{"formula": "Mo2Se6V", "sg": "Cm", "case": "2D form, 1-layer slab", "xc": "HSE06", "computed Eg [eV]": 0.71}
{"formula": "AgMgSr", "sg": "Pnma", "case": "(100) facet, 7.7 Å thin film", "xc": "r²SCAN", "surface energy σ [J/m2]": 0.70}
{"formula": "ZnBr2", "sg": "P42/nmc", "case": "Cu substituting for Zn, 1 in 8", "xc": "LDA", "remark": "doubtful", "total magnetic moment per cell [μB]": 0.316, "max. atomic spin moment ms [μB]": 0.134}
{"formula": "PdS3Si", "sg": "C2/m", "xc": "sX-LDA", "computed Eg [eV]": 2.00}
{"formula": "N2Sc2Zr", "sg": "R-3m", "case": "(11-20) facet, 11.2 Å thin film", "xc": "r2SCAN+SOC", "remark": "doubtful: it includes the strain energy of another functional's geometry", "surface energy σ [J/m2]": 2.17}
{"formula": "CdRhF6", "sg": "R-3", "case": "neutral O interstitial, 32-atom cell", "xc": "PBEsol", "density of states within about 0.4 eV of the Fermi energy [states/eV per atom]": 0.539, "electron spin polarization in an energy window around EF [%]": -55.75, "total magnetic moment per cell [μB]": 4, "max. atomic spin moment ms [μB]": 0.586}
{"formula": "Ga2N4ScY", "sg": "P2/m", "case": "neutral missing Y atom, 32-atom supercell, referenced to the pure elements", "xc": "PBEsol", "formation energy E_f [eV]": 7.92}
{"formula": "LaNiSb", "sg": "P63/mmc", "case": "Si substituting for Sb, 1 in 8", "xc": "LDA", "remark": "doubtful: it includes the strain energy of another functional's geometry", "substitution energy [eV]": 0.51}